DFT results

* tetragonal InGa₂Al₃P₆ (P4̄m2), under 0.5 GPa: GGA-PBEsol (remark: without LO-TO splitting) highest-frequency Γ mode without LO–TO splitting 459 cm-1
* trigonal LaTiTaO₆ (P3̄1c), +0.5% biaxial strain parallel to (0001): GGA-PBEsol (remark: without LO-TO splitting) highest-frequency Γ mode without LO–TO splitting 738 cm-1
* In2GaAs3 (Imm2): r²SCAN (remark: without LO-TO splitting) highest-frequency Γ mode without LO–TO splitting 250 cm-1
* cubic CrC (Fm3̄m), -0.8% biaxial strain parallel to (110): r²SCAN (remark: without LO-TO splitting) highest-frequency Γ mode without LO–TO splitting 462 cm-1
* orthorhombic CsNa₂H₃ (Immm): LDA (remark: without LO-TO splitting) highest-frequency Γ mode without LO–TO splitting 941 cm-1
* monoclinic PdNb₂Te₆ (C2/m): rVV10 (remark: without LO-TO splitting) highest-frequency Γ mode without LO–TO splitting 224 cm-1
* monoclinic Y₂In₂Se₅S (Cm), -4.5% axial strain along [001] at fixed cross-section: PET-OMat-S+D3(BJ) (machine-learned potential) (remark: without LO-TO splitting) highest-frequency Γ mode without LO–TO splitting 296 cm-1
* tetragonal ZnGa₂SnN₄ (I4̄): LDA (remark: without LO-TO splitting) highest-frequency Γ mode without LO–TO splitting 666 cm-1
* cubic CoMg (Pm3̄m): r²SCAN (remark: without LO-TO splitting) highest-frequency Γ mode without LO–TO splitting 287 cm-1
* orthorhombic ScPdAg (Cmcm), applied [010]–[100] shear of +1.5%: PET-MAD-S 1.6 (machine-learned potential) (remark: without LO-TO splitting) highest-frequency Γ mode without LO–TO splitting 222 cm-1
* hexagonal NbZr₂ (P6/mmm), at the lattice parameters of HfZr₂: HSE (remark: without LO-TO splitting) highest-frequency Γ mode without LO–TO splitting 146 cm-1
* Tl2ZrF6 (P-3m1), +3% biaxial strain in the (0001) plane, other dimensions held: r²SCAN (remark: without LO-TO splitting) highest-frequency Γ mode without LO–TO splitting 562 cm-1
* monoclinic Sr₂Au₂HfSe₅ (C2/m): GGA-PBEsol (remark: without LO-TO splitting) highest-frequency Γ mode without LO–TO splitting 195 cm-1
* tetragonal ordered In₀.₅Al₀.₅P (I4̄2d), -1.5% biaxial strain parallel to (001): HISS+SOC (remark: without LO-TO splitting) highest-frequency Γ mode without LO–TO splitting 464 cm-1
* cubic LiTiRhPb (F4̄3m): AM05 (remark: without LO-TO splitting) highest-frequency Γ mode without LO–TO splitting 391 cm-1
* TaPt5 (C2/m), -3% biaxial strain in the (001) plane: MACE-MPA-0 (machine-learned potential) (remark: without LO-TO splitting) highest-frequency Γ mode without LO–TO splitting 175 cm-1
* tetragonal PbGe₂Si₅ (I4̄2m): r²SCAN (remark: without LO-TO splitting) highest-frequency Γ mode without LO–TO splitting 485 cm-1
* Pd4Se (P-421c), +2.4% uniaxial strain along [001]: PET-OMAD-S (machine-learned potential) (remark: without LO-TO splitting) highest-frequency Γ mode without LO–TO splitting 231 cm-1
* orthorhombic MgHg₂Te₃ (Imm2), under 2 GPa: PBEsol+D3(BJ) (remark: without LO-TO splitting) highest-frequency Γ mode without LO–TO splitting 285 cm-1
* Ga3AlAs3Sb (Amm2): HSE (remark: without LO-TO splitting) highest-frequency Γ mode without LO–TO splitting 342 cm-1
* AlB2-type HfB₂, +3% [112̄0] uniaxial strain: r²SCAN (remark: without LO-TO splitting) highest-frequency Γ mode without LO–TO splitting 799 cm-1
* rhombohedral Pb₃Si₅Ge₈ (R3m): r²SCAN (remark: without LO-TO splitting) highest-frequency Γ mode without LO–TO splitting 387 cm-1
* CsAg2F3 (Immm): HSE (remark: without LO-TO splitting) highest-frequency Γ mode without LO–TO splitting 290 cm-1
* tetragonal YSc₂InN (P4/mmm), +0.75% [110] uniaxial strain: HSE12 (remark: without LO-TO splitting) highest-frequency Γ mode without LO–TO splitting 483 cm-1
* trigonal Sr₂CN₂F₂ (P3̄m1), +1% axial strain along [11̄00] at fixed cross-section: HISS (remark: without LO-TO splitting) highest-frequency Γ mode without LO–TO splitting 2197 cm-1
* monoclinic ordered Ge₀.₁₂₅Si₀.₈₇₅ (Cm): r²SCAN (remark: without LO-TO splitting) highest-frequency Γ mode without LO–TO splitting 510 cm-1
* MnCu8 (I4/mmm), on the lattice of MnPt8: r²SCAN (remark: without LO-TO splitting) highest-frequency Γ mode without LO–TO splitting 133 cm-1
* monoclinic Tl₂BaCd₂O₄ (C2/m): MACE-MPA-0+D3(BJ) (machine-learned potential) (remark: without LO-TO splitting) highest-frequency Γ mode without LO–TO splitting 476 cm-1
* FePTe (P21/c): PET-OMat-S (machine-learned potential) (remark: without LO-TO splitting) highest-frequency Γ mode without LO–TO splitting 432 cm-1
* tetragonal PbTe₃ (P4/mmm), at the lattice parameters of SnTe₃: r²SCAN (remark: without LO-TO splitting) highest-frequency Γ mode without LO–TO splitting 141 cm-1
* rhombohedral BeHg₃TeS₃ (R3m), -2.4% axial strain along [11̄00] at fixed cross-section: r²SCAN (remark: without LO-TO splitting) highest-frequency Γ mode without LO–TO splitting 526 cm-1
* CaFeS2O8 (C2/m): B3LYP (remark: without LO-TO splitting) highest-frequency Γ mode without LO–TO splitting 1221 cm-1